crystal	symmetry	functional	volume per atom [Å3/atom]
LiTiVO$_{5}$	Aem2, orthorhombic	r2SCAN	12.0
Sc$_{2}$HfO$_{5}$	Cmcm, orthorhombic	PBE	13.7